{"compound": "breithauptite (nickel antimonide)", "method": "PBEsol+DMFT at 600 K with a fixed double counting", "magnetic-ion PDOS normalized to the total DOS at the poorer DMFT gap edge (0 when the gap is absent or determined by a wide band) [%]": 0.00}
{"compound": "CsNaB10O14(OH)4", "space_group": "Pc", "method": "hybrid DFT (HSE06)", "calculated smallest valence-to-conduction band separation at the same k-point [eV]": 7.69}